## Na2HgI4 (I-4, No. 82), (001) biaxial strain, ε_∥ = +2%, ε_⊥ = 0
PBE results
orientationally averaged effective hole mass (harmonic average): 1.057 m_0

## 27R-SiC, under biaxial strain of +1% in the (0001) plane
LAK results
orientationally averaged effective hole mass (harmonic average): 0.595 m_0
experimental value: SiC (6H, P63mc): hole mass = 1 m_e (p-type, Hall measurements)

## RbK5I6 (C2/m, No. 12)
WC results
orientationally averaged effective hole mass (harmonic average): 0.996 m_0

## Ge3CO8 (C2, No. 5)
PBEsol results
remark: doubtful
orientationally averaged effective hole mass (harmonic average): 2.990 m_0

## MgTiO3 (C2/m, No. 12), (001) biaxial strain, ε_∥ = +3%, ε_⊥ = 0
PBE results
orientationally averaged effective hole mass (harmonic average): 3.300 m_0
ΔE vs. the undeformed cell: 15.96 meV/atom
mean in-plane stress σ_∥ (positive = tensile): 7.682 GPa

## Zn2Ge2N3Cl3 (R3, No. 146)
PBEsol+D3 results
remark: doubtful
orientationally averaged effective hole mass (harmonic average): 0.959 m_0

## Pb4Sn2Sb2O13 (Imm2, No. 44)
PBE results
orientationally averaged effective hole mass (harmonic average): 3.190 m_0

## Sr2HfZrO6 (Amm2, No. 38)
rVV10 results
remark: doubtful
orientationally averaged effective hole mass (harmonic average): 1.374 m_0

## ordered Cd0.25Zn0.75O (Amm2, No. 38)
r²SCAN results
orientationally averaged effective hole mass (harmonic average): 0.398 m_0

## HfSeS (P-3m1, No. 164)
optB88-vdW results
orientationally averaged effective hole mass (harmonic average): 0.273 m_0

## ordered Ge0.25Si0.75C (P3m1, No. 156), under uniaxial strain of -1.5% in the [0001] direction
PBEsol results
orientationally averaged effective hole mass (harmonic average): 0.547 m_0
ΔE vs. the undeformed cell: 3.966 meV/atom
σ (uniaxial, tension positive): -7.765 GPa

## W3MoSe5Te3 (Pm, No. 6), +3.6% shear, axes [010] and [001]
PBE+D3(BJ) results
remark: doubtful
orientationally averaged effective hole mass (harmonic average): 1.206 m_0

## moschelite (HgI), P = 2 GPa
LDA results
orientationally averaged effective hole mass (harmonic average): 0.361 m_0

## ScGa2AlO6 (R3, No. 146)
PBE results
remark: doubtful
orientationally averaged effective hole mass (harmonic average): 2.104 m_0

## Li8GeO6 (R-3, No. 148), (0001) biaxial strain, ε_∥ = +1.6%, ε_⊥ = 0
PBE results
remark: doubtful
orientationally averaged effective hole mass (harmonic average): 1.373 m_0

## Ge3Hf3N8 (Pm, No. 6)
PBEsol results
remark: doubtful
orientationally averaged effective hole mass (harmonic average): 1.350 m_0

## GeTaNbO6 (P4_2nm, No. 102)
PBEsol results
orientationally averaged effective hole mass (harmonic average): 0.996 m_0

## NaMgAlO3 (C2/c, No. 15)
r²SCAN results
remark: doubtful
orientationally averaged effective hole mass (harmonic average): 2.027 m_0

## ZrTi3O8 (Cm), +2.4% biaxial strain in the (100) plane
PBE results
remark: doubtful
orientationally averaged effective hole mass (harmonic average): 5.695 m_0

## Ga3TeSe2 (Cm)
PBE+D3(BJ) results
orientationally averaged effective hole mass (harmonic average): 0.181 m_0

## W2Mo2Se7Te (P3m1, No. 156), under biaxial strain of -1.5% in the (0001) plane
GFN1-xTB (tight binding) results
remark: doubtful
orientationally averaged effective hole mass (harmonic average): 0.700 m_0

## AuBiF4 (Cmmm, No. 65)
optB88-vdW results
remark: doubtful
orientationally averaged effective hole mass (harmonic average): 2.728 m_0

## MgPb2S2Se (Imm2, No. 44)
PBEsol results
remark: doubtful
orientationally averaged effective hole mass (harmonic average): 0.347 m_0

## Cd3ZnS3Se (Pm, No. 6), under uniaxial strain of +1.5% in the [010] direction
r²SCAN results
orientationally averaged effective hole mass (harmonic average): 0.441 m_0
ΔE vs. the undeformed cell: 0.801 meV/atom
σ (uniaxial, tension positive): 0.782 GPa